Calculated properties

At the RPBE//r²SCAN+rVV10 level, the etch step *Ru + *Br → RuBr(g) (the Ru is an adatom, and takes Br from the terrace) on Br-covered RuAl(110) (1.0 Br/nm² on the terrace) (cell area 1.00 nm²) (remark: not checked against measurements; its electronic state is in doubt; r2SCAN+rVV10's magnetism here may be an artefact; the open-shell product is less sure) shows an overall barrier including desorption (largest rise from any state to a later one) of 4.60 eV. According to RPBE on rescaled rev-vdW-DF2 geometries, B diffusion into the Cu(100) surface (B areal density 1.7 nm⁻², initial state: most stable surface site, final state: most stable subsurface site no deeper than 2.15 Å) (remark: not checked against measurements) has an effective barrier for the overall process, ZPE not included of 0.50 eV. According to rev-vdW-DF2, B diffusion into the Mo(111) surface (boron at 1.9 atoms per nm², moving from its lowest energy minimum at depths up to 2.15 Å to its lowest at depths of 2.15 to 4.3 Å) (remark: not checked against measurements; a host atom moved far off its site) has an effective barrier for the overall process, ZPE not included of 2.14 eV, a barrier zero-point correction ΔZPE of 0.01 eV and a preexponential factor A at 300 °C of 3e+12 s⁻¹. At the r²SCAN+rVV10 level, the reaction O-H* + Hf(NEtMe)4 → O-Hf(NEtMe)3* + HNEtMe (first ligand exchange) on hydroxylated monoclinic HfO2(001), with 7.6 bridging OH per nm² (1.06 nm² cell) (remark: this method missed its lab check on barriers; no saddle was found; the barrier from the intact adsorbed state is unknown; the path ends above the lowest product, and the step's own rise may be far lower) shows an overall energy barrier including desorption (largest rise from any state to a later one) of 0.76 eV. At the ωB97M-V//r²SCAN+rVV10 with a CCSD(T) cluster correction level, the reaction O-SiH2(NHtBu)* + OH → O-SiH2(OH)* + NHtBu (ligand's substitution by a radical; following O-H* + SiH2(NHtBu)2 → O-SiH2(NHtBu)* + tBuNH2; the grafted Si is bonded to one O of the surface) on α-cristobalite SiO2(101) with 4.9 single silanols per nm² (1.63 nm² cell) (remark: not checked against measurements; no saddle was found) shows an overall energy barrier including desorption (largest rise from any state to a later one) of 0.85 eV. According to r²SCAN+rVV10 on rescaled rev-vdW-DF2 geometries, inward diffusion of N into Si-terminated hexagonal MoSi2(10-11) (N coverage 9.8 nm⁻² (7 per cell), least strongly bound atom, lowest-energy subsurface site at depth ≤ 2.15 Å → lowest-energy site at depth 2.15–4.3 Å, others stay on the surface) (remark: not checked against measurements; the layer reconstructs the surface, and other reconstructions may be lower; a whole plane shifted sideways, so it may depend on the slab's size) has an effective barrier for the overall process, ZPE not included of 2.82 eV. At the RPBE//r²SCAN+rVV10 level, the etch step *Pd + *F → PdF(g) (the Pd is an adatom, and takes F from the terrace) on Pd(111) + 1.0 F nm⁻² (terrace) (cell area 1.05 nm²) (remark: not checked against measurements; a higher saddle may lie on the way; its electronic state is in doubt; the open-shell product is less sure) shows an overall barrier including desorption (largest rise from any state to a later one) of 1.77 eV. At the rev-vdW-DF2//r²SCAN+rVV10 level, the reaction O-H* + O-Sn(NMe2)3* → (O)2Sn(NMe2)2* + HNMe2 (later ligand exchange; following O-H* + Sn(NMe2)4 → O-Sn(NMe2)3* + HNMe2; the grafted Sn is bonded to two O of the surface) on amorphous InGaZnO4 with 6.9 OH per nm² (1.16 nm² cell) (remark: r2SCAN+rVV10 missed its lab check on barriers; one patch of a glass that a learned potential made; other bonds change too; the path ends above the lowest product, and the step's own rise may be far lower) shows an overall energy barrier including desorption (largest rise from any state to a later one) of 2.15 eV. According to rev-vdW-DF2//r²SCAN+rVV10, the ligand transfer F* + AlCl(CH3)2 → Cl* + AlF(CH3)2, which hands Cl to a top Zr atom (originally bonded to 5 F and 3 O; already with 2 Cl in place of as many F) on fluorinated monoclinic ZrO2(-111), with 18.0 F per nm² (1.33 nm² cell) (remark: r2SCAN+rVV10 missed its lab check on barriers; a more strongly bound state lies off this path; the ligand ends on another atom; the starting surface has a lower form; the surface is metastable, as it has a lower form) has an overall barrier including desorption (largest rise from any state to a later one) of 1.26 eV. At the rev-vdW-DF2//r²SCAN+rVV10 level, the ligand transfer F* + CH3COCl → Cl* + CH3COF, which hands Cl to a top Zn atom (originally bonded to 4 F and 1 O) on fluorinated wurtzite ZnO (10-10) surface with an F coverage of 11.9 nm⁻² (cell area 1.34 nm²) (remark: r2SCAN+rVV10 missed its lab check on barriers; a higher saddle may lie on the way; a more strongly bound state lies off this path; the barrier may be largely the molecule's release from another site; the surface is metastable, as it has a lower form) shows an overall barrier including desorption (largest rise from any state to a later one) of 0.48 eV. According to rev-vdW-DF2//r²SCAN+rVV10, the ligand transfer F* + AlCl(CH3)2 → Cl* + AlF(CH3)2, which hands Cl to a top Zn atom (originally bonded to 5 F; already with 1 Cl in place of as many F) on ZnF2 surface with (110) orientation (cell area 1.65 nm²) (remark: r2SCAN+rVV10 missed its lab check on barriers; a higher saddle may lie on the way; a lower path may exist; other bonds change too; the product has a lower form) has an overall barrier including desorption (largest rise from any state to a later one) of 2.06 eV. At the RPBE//r²SCAN+rVV10 level, the ligand transfer Cl* + Hacac → acac* + HCl, which hands acac to a top Zn atom (originally bonded to 4 Cl) on δ-ZnCl2(100) surface (cell area 1.82 nm²) (remark: r2SCAN+rVV10 missed its lab check on barriers; a lower path may exist; the product has a lower form) shows an overall barrier including desorption (largest rise from any state to a later one) of 2.01 eV. According to RPBE//r²SCAN+rVV10, the reaction O-H* + O-Ti(OtBu)3* → (O)2Ti(OtBu)2* + tBuOH (later ligand exchange; following O-H* + Ti(OtBu)4 → O-Ti(OtBu)3* + tBuOH; the grafted Ti is bonded to one O and one OH of the surface) on hydroxylated anatase TiO2(001), with 4.7 terminal OH per nm² (1.28 nm² cell) (remark: r2SCAN+rVV10 missed its lab check on barriers; the path ends above the lowest product, and the step's own rise may be far lower) has an overall energy barrier including desorption (largest rise from any state to a later one) of 0.25 eV. According to HSE06-D3(BJ)//r²SCAN+rVV10, the etch step (*N)(*O)2Si(NH2) + HF(g) + NH3(g) → (*N)(*O)SiF(NH2) + *OH + NH3(g) (HF breaking the Si-O back bond, with NH3 as the proton's relay) on amorphous Si2N2O with 1.7 NH2, 3.4 OH and 3.4 NH per nm² (at the Si that starts bonded to O at 1.63, O at 1.64, N at 1.71 and N at 1.72 Å, whose 1.63 Å bond breaks, 1.18 nm² cell) (remark: r2SCAN+rVV10 missed its lab check on barriers; a better way to the gas may need less; a higher saddle may lie on the way; a proton is already shared or passed in the adsorbed state; its edge-sharing tetrahedra may be unusually reactive; one patch of a glass that a learned potential made; one site of one small amorphous model; other bonds change too; the saddle covers only a later part of the step; the surface is metastable, as it has a lower form) has an overall energy barrier (largest increase from any state to a subsequent one, including desorption) of 1.38 eV. At the RPBE//r²SCAN+rVV10 level, the etch step *Ti + *I → TiI(g) (the Ti is an adatom, and takes I from the terrace) on Ti(0001) + 0.8 I nm⁻² (terrace) (cell area 1.19 nm²) (remark: not checked against measurements; its electronic state is in doubt; r2SCAN+rVV10's magnetism here may be an artefact; the open-shell product is less sure) shows an overall barrier including desorption (largest rise from any state to a later one) of 4.17 eV. According to rev-vdW-DF2, outward diffusion of F at the Nb(110) surface (1.6 F atoms/nm², from its most stable site up to 2.15 Å deep to that on the surface) (remark: not checked against measurements) has an effective barrier for the overall process, ZPE not included of 0.21 eV, a barrier zero-point correction ΔZPE of 0 eV and a preexponential factor A at 300 °C of 2.9e+12 s⁻¹.